Calculated properties

Calculations on a Si atom (in BrSi; bonded to Br, and to 3 Ru of the surface) of reacted SiBr4 (split into BrSi (on Ru) and 3 × Br (on Ru)) on clean Ru(0001) (coverage 0.99 per nm²) with r2SCAN+rVV10 (remark: other products may be lower) yield a bonded Si–Br distance of 2.22 angstrom, a smallest r(Si–Ru) to a substrate atom of 2.34 angstrom, a longest Si–Ru bond length to the surface of 2.36 angstrom and a perpendicular height above the outermost heavy atom of the adsorbate-free substrate of 1.7 angstrom.